When Rh(C2H4)2Cp adsorbed on Rh(111) precovered with 10.2 O per nm² (1.57 nm² cell) is calculated with r2SCAN+rVV10//rev-vdW-DF2 (remark: the same calculation in rev-vdW-DF2 missed its lab check on clean surfaces; the slab's lower magnetic state isn't used; it binds differently on the clean surface), the adsorption energy relative to that on the clean surface (positive = destabilized) is 0.37 eV. When H2 adsorbed on Ru(0001) precovered with 1.3 chd per nm² (1.59 nm² cell, chd: 1,3-cyclohexadiene) is calculated with optB88-vdW//rev-vdW-DF2 (remark: the same calculation in rev-vdW-DF2 missed its lab check on clean surfaces; it may split as it lands; the search may have missed a lower arrangement of the layer; the clean surface's cell may differ in width), the adsorption energy relative to that on the clean surface (positive = destabilized) is 0.07 eV.